First-principles data

## I atom loss from gaseous ZnI2 to form ZnI
B2GP-PLYP-D3(BJ)//ωB97X-D3(BJ) results
remark: not checked against measurements
bond dissociation energy (BDE) at 0 K: 3.16 eV

## Ru(0001) fully covered with fcc-site H, surface Ru atom (bonded to 4 H and 9 Ru; 0.1 Å above the adsorbate-free surface's top heavy atom) beside intact adsorbed NH, coverage 0.99 per nm²
RPBE ΔSCF on r²SCAN+rVV10 geometries results
remark: at best metastable, as a reacted form is lower; a bond of the surface opens
Ru 3d5/2 core-level binding energy relative to E_F (calibrated against one experimental peak): 279.94 eV
Ru 3d5/2 CLS relative to the substrate component: -0.06 eV

## bare Pt(111) surface, one impact of a neutral 6.8 eV Xe atom, incident at 45° from the normal, on a line that passes 1.40 Å from Pt at the top and 1.12 Å from Pt at the top, slab at 0 K, at the moment of the greatest force on the projectile
r2SCAN results
remark: not checked against measurements; one trajectory, not a mean
potential energy U, with U = 0 for the slab at rest and the projectile infinitely far away: 2.73 eV

## amorphous phase of In-Ga-Zn-O with 4:2:3 cation stoichiometry, 10 O atoms (those within 4 Å of the defect) at an O vacancy (charge 0; the missing O was bonded to 3 In; nearest metals In at 1.5 Å, In at 2.1 Å, In at 2.5 Å, Zn at 2.8 Å and Zn at 3.3 Å)
r2SCAN results
remark: not checked against measurements; a learned potential made the glass
average defect-induced change in the initial-state O 1s binding energy of the same atoms: 0.04 eV

## gaseous n-C4F9, name: nonafluorobutyl radical
PBE0-D3(BJ)//ωB97X-D3(BJ) results
remark: not checked against measurements
vertical IE: 10.26 eV
VEA: 0.97 eV
anion vertical electron detachment energy (VEDE): 2.91 eV

## h-BN (P63/mmc), vacancy of N next to interstitial H, at the measured lattice, charge +1, spin 1/2, about Cs symmetry, nucleus: N with 3 B at 1.42 to 1.45 Å, 3.04 Å from the atom with the most spin, mean of 2 alike
DD-PBE0 on HSE06 geometries results
remark: this charge is never the stable one
isotropic hyperfine parameter A_iso of ¹⁴N: 2.54 MHz
¹⁴N anisotropic hyperfine constant b (A∥ = a + 2b): 0.96 MHz
quadrupolar coupling constant C_Q for nitrogen-14: -0.40 MHz
N↑ − N↓ in the atom's Voronoi cell: 0.015 electrons

## M-phase (P21/c) HfO2 (-111) film with 5 layers of metal ions and vacuum on both sides, bare
one-shot HSE06 on r²SCAN+rVV10 orbitals and geometries results
remark: this method missed its lab check; the k-mesh can miss a band edge
ionization energy from the bulk VBM averaged over both surfaces: 8.02 eV

## MgCp2 adsorbed on hydroxylated bixbyite Y2O3(111), with 3.1 bridging OH per nm², coverage 0.52 per nm², intact
ωB97M-V//r²SCAN+rVV10 results
remark: not checked against measurements; partly dissociated, with a bond stretched by over 18%
adsorption energy (negative if bound): -1.92 eV